{"compound": "cubic Gd₃Sc₅O₁₂", "space_group": "Ia3̄d", "system": "gadolinium diffusion via vacancies, ion charge: 3, path: the easiest", "method": "r2SCAN on a learned potential's paths", "migration barrier [eV]": 2.71}
{"compound": "monoclinic In₅Te₆", "space_group": "C2/m", "system": "Teᵢ diffusion, path: the easiest", "method": "r2SCAN+rVV10 on a learned potential's paths", "migration barrier [eV]": 1.27}